{"compound": "double perovskite La2NiIrO6", "method": "r²SCAN+U", "magnetic moment per atom [μB per atom]": 0.1}
{"compound": "Cu3ZnFe8O16", "space_group": "P-4m2", "method": "r²SCAN+U", "atomic volume [Å3/atom]": 11}
{"compound": "Mn2GaN", "space_group": "P63/mmc", "method": "DFT-PBEsol", "magnetic moment per atom [μB per atom]": 0.0}
{"compound": "Ag3Cl2F", "space_group": "I4/mmm", "method": "DFT-r2SCAN", "theoretical bandgap energy [eV]": 1.1}
{"compound": "Y4AuTe3", "space_group": "Cmmm", "system": "(201) surface", "method": "r²SCAN+rVV10", "WF [eV]": 3.2}
{"compound": "Cu2Fe3CrO8", "space_group": "P2221", "system": "(100) surface", "method": "DFT-r2SCAN", "remark": "may be polar", "surface energy γ [J m-2]": 1.6}
{"compound": "Cr3Mn2", "space_group": "#139", "system": "(100) surface plane", "method": "r²SCAN+rVV10", "WF [eV]": 3.9}
{"compound": "CuPtSe2", "space_group": "#10", "method": "r²SCAN+rVV10", "formation energy per atom [eV atom⁻¹]": -0.3}
{"compound": "Ru3Au5", "space_group": "#65", "method": "DFT-r2SCAN", "formation energy per atom [eV atom⁻¹]": 0.4}
{"compound": "Tl2UO6", "space_group": "#150", "method": "r²SCAN+rVV10", "G [GPa]": 18, "Young's modulus (Y) [GPa]": 51}
{"compound": "MoMn", "space_group": "#67", "system": "(010) surface plane", "method": "DFT-r2SCAN", "surface energy γ [J m-2]": 2.2}
{"compound": "Zr3O5(O2)", "space_group": "#71", "method": "r²SCAN+rVV10", "ρ [g/cm3]": 5.86, "decomposition energy ΔE_d (compound minus competing phases) [meV per atom]": 278, "cohesive energy [eV atom⁻¹]": 6.94}
{"compound": "alpha-gallium germanium telluride", "method": "r²SCAN+D4", "incompressibility [GPa]": 31}
{"compound": "Zr2Mn3Ga", "space_group": "#194", "method": "DFT-r2SCAN", "formation energy per atom [eV atom⁻¹]": -0.3}
{"compound": "Sr3PbTe4", "space_group": "#221", "method": "DFT-HSE06", "theoretical minimum vertical gap between the valence and conduction bands [eV]": 1.84}
{"compound": "Ga2Ge3Bi5", "space_group": "#1", "method": "r²SCAN+rVV10", "ρ [g/cm3]": 8.04, "decomposition energy ΔE_d (compound minus competing phases) [meV per atom]": 57, "cohesive energy [eV atom⁻¹]": 3.04}
{"compound": "Mn5Fe", "space_group": "#12", "method": "DFT-r2SCAN", "G [GPa]": 55, "Young's modulus (Y) [GPa]": 136}
{"compound": "Be2SnF8", "space_group": "#55", "method": "DFT-r2SCAN", "mean Li half-cell voltage on discharge to 1.5 V [V]": 3.13, "gravimetric Li capacity (1.5 V lower cut-off) [mAh/g]": 371, "volumetric change when discharged against lithium to a 1.5 V cut-off [%]": 37}
{"compound": "NaRaP", "space_group": "#189", "method": "DFT-r2SCAN", "relative energy of the MgAgAs-type (half-Heusler) polymorph [meV per atom]": 56}
{"compound": "Sr2ZrSe4", "space_group": "#11", "method": "DFT-r2SCAN", "atomic volume [Å3/atom]": 29}
{"compound": "Ag2InAs", "space_group": "#25", "system": "no spin", "method": "r²SCAN+rVV10", "atomic volume [Å3/atom]": 23}
{"compound": "Rh(NO2)3", "space_group": "R3", "method": "DFT-r2SCAN", "ρ [g/cm3]": 3.45, "decomposition energy ΔE_d (compound minus competing phases) [meV per atom]": 25, "cohesive energy [eV atom⁻¹]": 4.03}
{"compound": "CoAsO4", "space_group": "#109", "method": "r²SCAN+U", "G [GPa]": 126, "Young's modulus (Y) [GPa]": 323}
{"compound": "V5Mn2Zn3", "space_group": "#6", "method": "DFT-r2SCAN", "largest atomic magnetic moment [μB]": 3.16, "magnetisation μ_0M [T]": 0.00, "abs((N_↑ − N_↓)/(N_↑ + N_↓)) at E_F [%]": 0.00}
{"compound": "Gd2CrTiO6", "space_group": "#14", "method": "r²SCAN+U", "ρ [g/cm3]": 7.33}
{"compound": "Ta3C2O2", "space_group": "#164", "method": "r²SCAN+rVV10", "remark": "the magnetic order is undecided", "largest atomic magnetic moment [μB]": 0.08, "magnetisation μ_0M [T]": 0.07, "abs((N_↑ − N_↓)/(N_↑ + N_↓)) at E_F [%]": 48, "FM stabilisation energy against the most favourable competing order [meV per magnetic atom]": 1.6}
{"compound": "AgGaSiO5", "space_group": "#51", "method": "DFT-r2SCAN", "magnetic moment per atom [μB per atom]": 0.0}
{"compound": "ZrFe3Co8Al4", "space_group": "#139", "method": "DFT-r2SCAN", "ρ [g/cm3]": 7.28, "decomposition energy ΔE_d (compound minus competing phases) [meV per atom]": 47, "cohesive energy [eV atom⁻¹]": 4.86, "electronic DOS g(E_F) [per eV per atom]": 0.22}
{"compound": "Nd3Tb3CrSbTe", "space_group": "#174", "method": "DFT-PBEsol", "remark": "4f levels left out", "theoretical bandgap energy [eV]": 0.0}
{"compound": "Ra2Sn", "space_group": "#62", "method": "DFT-r2SCAN", "atomic volume [Å3/atom]": 49}
{"compound": "FeCoP", "space_group": "P-62m", "method": "r²SCAN with spin-orbit coupling in second variation", "orbital magnetic moment of the most magnetic atom (r2SCAN) [μB]": 0.035}
{"compound": "FeOs2Al2", "space_group": "#139", "method": "DFT-r2SCAN", "magnetic moment per atom [μB per atom]": 0.0}